Calculated properties

- monoclinic Ca3Ni2Sn4 in #12: DFT-r2SCAN imaginary part of the interband dielectric function at 3 eV 13, imaginary part of the interband dielectric function at 5 eV 7.0
- triclinic C9H14N2O2 in #2: r²SCAN with spin–orbit coupling spin-splitting energy ΔE (VB) 0.00 meV, spin-splitting parameter α of the valence band 0.00 eV Å, energy separation of the spin-split conduction bands 0.00 meV, linear spin-splitting coefficient of the conduction band 0.00 eV Å
- rhombohedral BaCd(CO3)2 in #148: DFT-r2SCAN E above hull 31 meV atom⁻¹, cohesive energy 5.49 eV atom⁻¹, ρ 4.42 g cm⁻³
- rhombohedral Na4Mn3PaSe8 in #166: DFT-r2SCAN site-projected magnetic moment of Mn 4.29 μB, site-projected magnetic moment of Pa 0.19 μB